Calculated properties

Calculations on a Ga atom (bonded to 4 O at 1.82 to 1.94 Å) in InGaZnO4 (amorphous, quench rate = 3 K/ps) (defect-free, melt-quenched sample 1) with r²SCAN (remark: such values missed their lab check; a learned potential made the glass) yield a quadrupole coupling C_Q of ⁷¹Ga of 19.0 MHz and a field-gradient asymmetry η of 0.53.